gaseous MnO3, name: manganese trioxide | CCSD(T)//ωB97X-D3(BJ) (remark: not checked against measurements) | vertical electron detachment energy of the anion: 3.86 eV
Ru (P6_3/mmc, No. 194), P in an interstitial position | RPBE + defect scattering theory | Tr(Δρ_0)/(3c) (c → 0): 7.31 μΩ cm per at.%
dissociative electron attachment to gas-phase NiHF yielding F⁻ and NiH | B2GP-PLYP-D3(BJ)//ωB97X-D3(BJ) (remark: not checked against measurements; spin-contaminated) | 0 K thermochemical threshold energy: 1.39 eV
InGaZnO4 (amorphous, low density, 5.53 g/cm³), Zn atom (bonded to 3 O; 3.16 Å from the defect) at an O vacancy holding one H (charge +1; as H on metal; the missing O was bonded to 1 Ga and 3 Zn; nearest metals Ga at 1.9 Å, Zn at 2.1 Å, Zn at 2.7 Å, Zn at 3.3 Å and Zn at 3.4 Å) | HSE06 on r2SCAN geometries (remark: such values missed their lab check; a learned potential made the glass) | ⁶⁷Zn quadrupolar coupling constant C_Q: 47.5 MHz
zinc-blende CdS (F-43m), Ni on Cd's site | r2SCAN with HSE06 band edges (remark: such peaks were too low in GaN; this method missed its lab check on levels) | PL band maximum ħω_max for radiative capture of a CBM electron in charge state +1: 1.32 eV
*Al(CH3)3 decomposition to *Al(CH3)2 + *CH3 over the Al-terminated (001) facet of θ-phase CuAl2 with acetylacetonate (acac) preadsorbed at 2.2 nm⁻², 1.83 nm² cell, acac: acetylacetonate | rev-vdW-DF2 (remark: this method missed its lab check on clean surfaces' barriers; the layer has a lower arrangement that the search missed; the layer rearranges into a higher form than its reference, and a lower one may exist; the barrier may be too low, as DFT didn't follow the whole path; getting through the layer probably has a higher barrier; it binds differently on the clean surface; the clean surface's cell may differ in width) | difference in gas-referenced transition-state energy between the covered and clean surfaces (covered − clean): 1.32 eV
Ni2Al3 (P-3m1, No. 164), (0001) face, outer planes as cut: Ni/Al/Ni/Al at depths of 0.0/0.7/1.4/2.4 Å, axes: 4.0 × 4.0 × 4.9 Å | RPBE//rev-vdW-DF2 (remark: not checked against measurements) | E_vac − E_F: 4.46 eV
(10-10) surface of fluorinated wurtzite-type ZnO, 11.9 F atoms/nm², reaction Zn* + 2 F* + H2O(g) → Zn vacancy + ZnF(OH)(g) + HF(g) at a top Zn atom (originally bonded to 4 F and 1 O), 1.34 nm² cell | r2SCAN+rVV10 (remark: this method missed its lab check on which materials etch; the surface is metastable, as it has a lower form) | overall reaction energy, normalized per atom removed: 3.05 eV